Calculated properties

When B1 H1 S2 (#9) is calculated with time-dependent LDA, the position of the main maximum of −Im(1/ε) in TD-DFT is 21.8 eV.

When La2Zn5Pb (Cmcm) is calculated with r2SCAN, from the Fermi surface, the average plasma frequency ωp is 2.75 eV.